DFT results

[r²SCAN+rVV10] Ti(OMe)4 adsorbed on bare anatase TiO2(101), non-dissociative adsorption, θ = 0.86 nm⁻²: shortest bond from adsorbate Ti to surface O = 2.10 Å, shortest bond from adsorbate O to surface Ti = 2.04 Å, largest change in Ti-O bond length on adsorption = 0.151 Å, largest change in C-O bond length on adsorption = 0.021 Å
[r²SCAN+rVV10] Ti(OMe)4 adsorbed on hydroxylated α-Al2O3(0001), with 15.3 bridging OH per nm², non-dissociative adsorption, θ = 0.73 nm⁻²: shortest bond from adsorbate Ti to surface O = 2.24 Å, shortest hydrogen bond (O-H···O, from the surface's H to the acceptor) = 1.74 Å, largest change in Ti-O bond length on adsorption = 0.069 Å, largest change in C-O bond length on adsorption = 0.010 Å